Relaxed structures from a DFT study of interstitial N near the interface of amorphous Al2O3 on amorphous InGaZnO4

They can include metastable forms and reference structures, such as a clean host or a free molecule. Learned potentials proposed many of the starting structures, and made any amorphous part.

A periodic cell (Al104Ga40In40NO316Zn40, net moment 1 μB), relaxed in HSE06:
541
Lattice="11 11 0 -11 11 0 0 0 25.6374" pbc="T T T"
O -3.419 9.47 0.219
O 7.585 9.466 0.213
O 0.272 9.912 0.229
O 0.265 20.912 0.214
Ga -2.695 3.754 0.307
Ga -2.689 14.764 0.297
In 2.594 3.968 0.491
In 2.585 14.955 0.479
O -5.302 7.196 0.626
O 5.708 7.194 0.637
Zn -4.069 11.24 0.655
Zn 6.923 11.228 0.656
Zn -7.454 11.567 0.664
Zn 3.552 11.55 0.669
In -7.423 7.521 1.046
In -1.587 9.079 1.046
In -1.585 20.082 1.045
Ga -5.311 5.313 1.055
O -2.013 5.335 1.062
In 3.591 7.53 1.072
O 1.399 7.714 1.118
Ga -5.303 16.317 1.082
O -2.01 16.337 1.065
In -0.036 17.139 1.14
O 1.396 18.718 1.095
In -0.037 6.136 1.155
O -5.146 14.241 1.174
O 5.848 14.226 1.166
O 3.845 5.409 1.292
O 3.838 16.4 1.274
O -1.913 2.694 1.618
Zn 0 2.886 1.621
O -7.641 9.815 1.554
O 3.351 9.811 1.583
O -7.927 13.23 1.633
O 3.058 13.215 1.624
O -1.915 13.698 1.612
Zn -0.005 13.891 1.607
O 0.394 0.956 1.722
O 0.396 11.964 1.717
Zn 1.471 9.649 1.82
Zn -9.521 9.66 1.793
O 0.925 4.477 2.193
O 0.931 15.474 2.168
O -5.165 11.314 2.324
O 5.826 11.298 2.317
O -1.333 7.537 2.514
O -2.188 10.578 2.466
O 8.819 10.574 2.471
O -1.331 18.535 2.51
Ga -5.168 13.134 2.576
Ga 5.841 13.115 2.567
O -4.617 5.573 2.842
Zn -2.557 5.798 2.912
O -4.603 16.582 2.872
Zn -2.547 16.814 2.92
O -6.704 7.708 3.052
O 4.319 7.705 3.082
Ga -0.625 11.3 3.075
Ga 10.383 11.291 3.095
In -6.691 9.883 3.427
Ga -8.123 13.041 3.433
Ga 2.855 13.026 3.422
Zn -2.11 2.845 3.538
O 0.414 9.729 3.482
In 4.287 9.884 3.464
Zn -2.132 13.889 3.522
O 0.438 20.724 3.46
O 1.077 6.715 3.713
O 1.093 17.716 3.671
O -3.817 13.079 3.826
O 7.184 13.068 3.824
Ga -0.24 7.978 3.943
O -6.375 13.698 3.888
O 4.61 13.671 3.864
Ga 1.376 15.878 3.949
Ga -0.228 18.976 3.931
Ga 1.354 4.867 3.982
Zn -5.979 15.708 4.015
Zn 5 15.677 3.953
In -3.613 10.928 4.118
In 7.402 10.922 4.138
O -8.035 11.356 4.087
O 2.915 11.352 4.114
O -1.702 4.565 4.246
Zn 2.899 7.12 4.258
In -4.991 7.332 4.272
In 6.051 7.357 4.324
O -1.685 15.583 4.259
Zn 2.899 18.126 4.268
O 1.661 3.002 4.366
O -4.942 9.384 4.367
O 6.04 9.404 4.399
O 1.656 14.013 4.356
O -0.859 1.447 4.501
O -0.873 12.475 4.466
O 3.221 5.187 4.591
O 3.229 16.187 4.558
O -3.11 6.919 4.992
Zn -9.332 10.177 4.969
Zn 1.62 10.19 5.019
O -7.984 8.824 5.141
O 2.97 8.831 5.129
O -3.076 17.964 5.061
O -2.244 10.094 5.481
O 8.781 10.087 5.469
Ga -5.28 13.431 5.513
Ga 5.685 13.409 5.496
O 6.151 15.217 5.522
O -4.807 15.231 5.569
Zn 0.182 2.894 5.693
O -0.381 8.124 5.736
Zn 0.14 13.986 5.666
O -0.289 19.149 5.715
O 0.853 4.91 5.889
In -2.762 5.03 5.926
O 6.484 11.846 5.899
O -4.451 11.878 5.923
O 0.883 15.929 5.871
In -2.704 16.078 5.968
O -5.937 6.85 6.117
O 5.048 6.841 6.132
In 2.805 4.099 6.417
In 2.8 15.053 6.372
In -2.358 8.253 6.543
In -1.236 11.574 6.459
In 9.847 11.439 6.562
O 4.126 13.339 6.59
O -6.85 13.376 6.607
Zn 0.253 6.54 6.704
O -9.985 10.825 6.669
O 0.812 10.758 6.704
Zn 0.338 17.576 6.703
In -2.243 19.314 6.657
In 3.846 8.287 6.943
In -7.109 8.302 6.963
O -1.258 13.627 7.02
O -1.191 2.536 7.079
Zn -8.247 11.947 7.096
Zn 2.731 11.947 7.112
O 1.548 2.604 7.233
O 1.498 13.55 7.18
Zn -5.369 5.379 7.34
O -6.799 10.395 7.319
O 4.119 10.389 7.299
O -1.633 6.325 7.358
Zn -5.303 16.422 7.388
O -1.525 17.352 7.352
O 1.697 7.701 7.6
In 6.329 10.819 7.648
O -3.551 4.408 7.745
In -4.625 10.851 7.675
O 1.746 18.707 7.653
O -3.928 8.847 7.796
O 7.055 8.832 7.827
O -3.494 15.524 7.816
Ga 0.862 20.354 7.841
Ga 0.788 9.32 7.878
O 3.987 15.504 8.025
O 4.016 4.549 8.079
O -2.56 11.466 8.12
O 8.347 11.482 8.09
O -0.916 20.463 8.196
In 8.081 13.548 8.483
In -2.883 13.622 8.503
O -0.892 9.076 8.632
O -4.892 12.942 8.65
Ga -6.586 13.707 8.557
Ga 4.403 13.711 8.567
O 6.065 12.888 8.657
In 0.216 3.026 8.796
In 0.284 14.022 8.816
Zn -2.48 5.516 8.988
O 4.161 8.321 9.039
Zn -2.269 16.602 9.014
O -6.772 8.341 9.058
O -7.659 12.158 9.105
O 3.311 12.163 9.12
O -5.075 6.105 9.219
Ga -7.092 10.226 9.212
Ga 3.856 10.215 9.188
O 5.893 6.141 9.294
O -9.028 9.764 9.339
O 1.931 9.769 9.331
O -0.042 1.146 9.614
Zn 2.159 7.642 9.576
In -4.68 8.134 9.61
O -0.034 12.114 9.584
O -1.496 14.823 9.628
O -1.597 3.805 9.651
In 6.288 8.158 9.656
Zn 2.147 18.655 9.652
O -5.274 10.42 9.811
O 5.665 10.374 9.79
In 9.413 10.817 9.801
In -1.64 10.926 9.938
O 1.707 14.867 10.039
O 1.599 3.907 10.055
Ga -1.059 7.915 10.124
Zn -9.336 11.513 10.114
Ga 4.529 5.302 10.178
O -2.71 7.062 10.204
Zn 1.658 11.5 10.169
Ga 4.67 16.294 10.278
O -2.683 18.056 10.275
O 0.405 6.897 10.386
O -6.533 14.432 10.363
O 4.529 14.434 10.368
Zn 6.178 12.194 10.542
Zn -4.83 12.296 10.548
O 8.131 12.415 10.568
O -2.881 12.517 10.562
O 0.424 17.903 10.567
O 3.078 6.411 10.72
O 3.209 17.446 10.738
Ga -1.13 18.677 11.1
Ga 2.852 3.029 11.182
Ga 2.907 13.989 11.211
O -1.289 9.381 11.286
O -0.964 20.523 11.306
In 1.149 5.311 11.594
In 1.252 16.291 11.631
In -1.871 2.824 11.672
O -8.773 12.401 11.702
O 2.19 12.396 11.746
In -1.742 13.82 11.708
O 3.292 9.349 11.838
O -7.54 9.388 11.794
Zn -3.787 16.971 11.786
O 5.246 5.853 11.925
Ga -6.712 7.513 11.916
Ga 4.134 7.491 11.932
O -5.047 8.472 11.927
O 5.781 8.476 11.945
O -5.539 5.914 11.953
Zn -3.47 6.265 11.952
O -5.71 12.23 12.232
O 5.252 12.193 12.214
Zn -5.887 10.33 12.313
O -0.044 14.719 12.287
O -0.037 3.353 12.354
O -2.803 4.541 12.415
Zn 4.93 10.312 12.366
O -2.962 15.36 12.352
O 2.893 15.24 12.529
O 2.733 4.218 12.56
O -0.868 12.101 12.815
O 10.188 11.808 12.869
O -1.778 18.641 12.924
Ga 0.922 1.488 12.958
N -3.053 18.348 13.037
Ga -1.227 8.924 13.077
Ga 0.956 12.266 13.096
Ga -0.437 20.907 13.128
O -2.702 7.731 13.21
Ga -8.55 9.117 13.314
Zn 4.294 4.864 13.414
O 0.513 8.238 13.396
Ga 2.244 9.094 13.351
Zn 4.406 15.918 13.416
O 0.72 19.369 13.41
O 0.381 5.556 13.549
O 3.227 7.324 13.496
O 3.43 18.404 13.509
Ga -5.076 13.037 13.715
Ga 5.944 13.005 13.669
O 7.814 13.148 13.696
O 0.661 16.628 13.664
Ga -4.302 8.426 13.768
Ga 6.585 8.42 13.786
O -9.611 10.74 13.814
O -3.24 13.157 13.895
Al -3.241 4.042 14.049
O 1.501 10.73 13.952
O -5.16 14.844 14.017
O 5.91 14.812 13.981
Al 0.031 3.935 14.126
O -4.74 10.173 14.069
O 6.176 10.171 14.083
Al -3.247 15.021 14.063
Al 0.079 15.023 14.072
O 1.035 13.556 14.345
O 0.995 2.485 14.426
Al 0.592 6.911 14.588
O -1.521 9.918 14.571
O 9.491 9.98 14.624
Al 0.654 18.043 14.608
In -1.697 12.046 14.809
O -1.545 14.851 14.837
O -1.594 3.709 14.886
In 9.257 12.103 14.883
O -3.521 5.559 15.044
O 3.07 9.188 15.118
O -7.871 9.293 15.095
O -3.542 16.53 15.066
O -5.225 7.609 15.244
O 5.676 7.568 15.247
Al -7.32 7.527 15.331
Al 3.61 7.464 15.318
O 4.152 16.703 15.341
O 4.1 5.657 15.352
O -5.706 12.429 15.386
O 5.314 12.458 15.364
O -0.815 7.206 15.586
Al -9.119 10.439 15.593
O -0.787 18.209 15.6
O 1.93 6.703 15.665
Al 1.937 10.418 15.692
Al -4.811 10.922 15.669
Al 6.137 10.917 15.682
O 2.002 17.809 15.698
Al -5.156 5.693 15.839
Al -5.193 16.646 15.823
O 3.059 3.374 15.883
O 3.081 14.42 15.853
Al -1.166 8.949 16.013
Al -2.348 17.452 16.047
Al -1.184 19.931 15.995
Al 1.407 2.505 16.149
O 0.639 4.259 16.07
Al 2.443 5.024 16.101
Al -2.373 6.482 16.078
Al 1.42 13.533 16.093
O 0.676 15.274 16.119
Al 2.452 16.075 16.068
O -3.176 11.287 16.241
O 7.769 11.324 16.238
O 8.17 8.21 16.317
O -8.79 11.956 16.322
O 2.245 11.996 16.315
O -2.792 8.243 16.386
O 0.437 9.655 16.4
O -0.47 12.876 16.443
Al -6.412 13.729 16.44
Al 4.596 13.763 16.42
O 0.463 20.623 16.355
O -0.479 1.861 16.535
Al -1.188 3.561 16.711
Al -1.173 14.572 16.66
O -5.46 9.749 16.802
O 5.507 9.72 16.799
O -5.267 15.069 16.794
O 5.758 15.098 16.774
Al -4.471 8.226 16.944
Al 6.497 8.182 16.922
O -2.07 5.129 17.208
O -2.922 13.8 17.239
O -2.069 16.133 17.211
O 3.904 7.635 17.292
O -7.033 7.675 17.284
O 8.071 13.793 17.277
O -4.321 6.387 17.368
O -4.365 17.36 17.367
Al -3.717 4.313 17.636
Al -3.721 15.312 17.619
O -8.274 10.147 17.743
O 2.706 10.146 17.685
Al 4.162 9.277 17.844
Al -3.102 12.146 17.783
Al 7.872 12.137 17.804
O 2.518 16.234 17.842
O 2.483 5.206 17.866
Al -6.802 9.317 17.854
O -6.723 12.892 17.945
O 4.296 12.926 17.931
O 1.535 2.571 18.076
Al 0.958 9.573 18.112
Al 2.628 12.047 18.147
O 1.539 13.578 18.065
Al 0.979 20.568 18.077
Al -8.381 12.012 18.167
Al 2.74 17.888 18.331
Al 2.711 6.859 18.365
O -0.679 3.513 18.526
O -0.679 14.508 18.495
Al -0.13 1.775 18.643
O 1.36 7.935 18.578
O -0.802 9.092 18.632
Al 1.15 15.315 18.61
O 1.369 18.935 18.562
O -0.807 20.086 18.576
Al 1.142 4.293 18.68
O -4.261 8.491 18.724
O 6.726 8.474 18.7
O -4.513 11.535 18.664
O 6.462 11.51 18.655
Al -0.109 12.794 18.657
O -10.147 11.197 18.828
O 0.871 11.209 18.841
O -1.671 11.817 18.76
O 9.305 11.801 18.768
O 0.114 5.74 18.938
O 0.11 16.743 18.898
Al -3.805 17.764 19.141
Al -1.548 5.045 19.24
Al -3.794 6.782 19.157
Al -1.546 16.04 19.21
O -3.536 4.734 19.342
O -2.061 6.824 19.343
Al -0.313 7.436 19.31
O -3.542 15.729 19.332
O -2.068 17.823 19.326
Al -0.313 18.432 19.276
Al -5.895 12.494 19.489
Al 5.105 12.494 19.478
O -6.442 9.344 19.637
O 4.536 9.326 19.626
Al -1.521 10.317 19.678
Al 9.478 10.289 19.66
Al 6.367 9.943 19.787
Al -4.62 9.967 19.804
O -7.679 11.871 19.914
O 3.336 11.868 19.882
O 3.476 17.743 19.937
O 3.455 6.722 19.961
O 5.944 6.377 20.349
O 1.886 15.249 20.324
O 0.449 1.914 20.446
O 1.884 4.232 20.364
O -5.046 6.382 20.354
O 7.984 10.149 20.496
O -3.011 10.183 20.519
O 0.456 12.92 20.454
O -5.026 13.795 20.461
O 5.981 13.791 20.453
Al -6.144 7.764 20.738
Al 4.841 7.751 20.742
Al -10.031 11.197 20.718
Al 0.97 11.204 20.731
O -8.953 9.749 20.849
Al -4.85 15.615 20.789
Al 6.15 15.616 20.793
O 2.051 9.753 20.853
Al 3.747 10.451 20.948
O -5.437 11.346 20.892
O 5.559 11.338 20.883
O -1.234 15.7 20.941
O -1.238 4.701 20.964
O 0.097 7.471 21.034
Al -7.258 10.443 20.96
Al 2.954 16.478 21.041
O 0.093 18.473 21.003
Al 2.949 5.465 21.081
O -0.566 10.397 21.107
O -0.569 21.385 21.091
O 6.193 8.774 21.446
Al 1.299 2.985 21.488
O -4.788 8.776 21.455
Al 1.313 14.014 21.463
O 4.377 4.566 21.649
O 4.376 15.57 21.631
Al 0.057 5.772 21.827
Al 1.655 8.171 21.784
Al -4.403 12.658 21.817
Al 6.593 12.652 21.814
Al 0.056 16.778 21.799
Al 1.649 19.171 21.763
O -7.379 8.269 21.989
O 3.611 8.252 22.003
Al -3.407 9.619 22.142
Al 7.584 9.61 22.126
O 1.831 17.292 22.131
O 1.825 6.281 22.165
O -2.742 13.346 22.246
O 8.254 13.342 22.249
O -3.82 4.852 22.307
O -3.818 15.853 22.302
Al -2.141 4.191 22.403
Al -2.135 15.2 22.387
O -10.003 11.472 22.53
O 1.002 11.47 22.542
O -8.309 13.453 22.513
O 2.696 13.456 22.492
O 0.447 3.978 22.641
O 0.46 14.994 22.624
O -7.141 10.93 22.763
O 3.86 10.93 22.754
Al -0.392 10.246 22.884
Al -6.853 14.357 22.921
Al 4.147 14.364 22.909
Al -0.4 21.244 22.87
O -1.94 9.077 22.994
O 9.052 9.075 22.981
O -4.006 11.108 23.008
O 6.988 11.1 22.994
O -1.21 5.933 23.105
O -5.392 13.384 23.13
O 5.607 13.387 23.122
O -1.212 16.938 23.08
O 0.766 8.861 23.281
Al -8.537 11.85 23.307
Al 2.47 11.858 23.305
O 0.757 19.858 23.263
O -5.964 6.466 23.58
O 5.036 6.459 23.591
Al -6.846 7.933 23.617
Al 4.151 7.923 23.63
Al -4.422 5.768 23.708
Al 5.349 10.839 23.722
Al -5.649 10.852 23.729
Al -4.422 16.762 23.707
Al -1.713 7.463 23.763
Al -1.715 18.462 23.75
Al -2.298 12.729 23.862
Al 8.698 12.725 23.865
O -1.69 3.54 24.195
O -3.414 7.169 24.183
O -5.628 9.143 24.235
O 5.372 9.134 24.235
O -1.009 11.534 24.181
O 9.987 11.531 24.172
O -1.681 14.545 24.186
O -3.414 18.163 24.178
Al 0.097 3.93 24.329
Al 0.106 14.933 24.312
O -6.929 14.484 24.683
O 4.067 14.479 24.673
O 2.833 19.058 24.742
O 2.839 8.057 24.765
Al 1.05 8.398 25.013
O -8.863 11.54 24.964
O 2.147 11.537 24.962
Al 5.716 13.644 25.017
Al -5.276 13.656 25.023
Al 1.043 19.398 24.994
O -4.305 4.619 25.097
O -4.301 15.617 25.098
O 1.005 5.125 25.224
O -0.725 7.665 25.227
Al -4.439 8.228 25.181
Al 6.566 8.22 25.18
O -5.799 11.822 25.222
O 5.196 11.812 25.212
O -3.49 12.966 25.175
O 7.504 12.959 25.175
O 1.005 16.13 25.208
O -0.73 18.665 25.215
O 0.561 2.567 25.33
O 0.573 13.57 25.318
Al 0.429 0.744 25.491
Al 0.439 11.744 25.489
